Tl2MnAlF7 (space group Imma) by PBE+U → calculated gap between filled and empty bands at the mesh's k-points, which can be wider than the band gap (0 if under 0.1 eV) 3.22 eV
Gd5Ga2P (space group Amm2) by PBE+U → calculated gap between filled and empty bands at the mesh's k-points, which can be wider than the band gap (0 if under 0.1 eV) 0.00 eV